Computed values

With the study of a defect (r2SCAN+rVV10, along one configuration coordinate), we obtain for Zr on Nb's site in KCu2NbSe4 (Ama2) a room-temperature width of the acceptor's emission band of 0.17 eV.

With the study of a defect (r2SCAN+rVV10, along one configuration coordinate), we obtain for Ge incorporated on the As sublattice (GeAs) in MgIn2SnAs4 (I-42m, #121) a room-temperature width of the acceptor's emission band of 0.15 eV.